Calculated properties

compound	system	method	remark	momentum-transfer cross section (at 100 eV) [Å²]	momentum-transfer cross section (at 300 eV) [Å²]	momentum-transfer cross section (at 1000 eV) [Å²]	momentum-transfer cross section (at 3000 eV) [Å²]
isolated neutral Cl–Se atom pair	lowest electronic state found, classical scattering by the repulsive part of the potential, by centre-of-mass energy	scalar-relativistic PBE0	not checked against measurements	3.78	2.21	1.08	0.519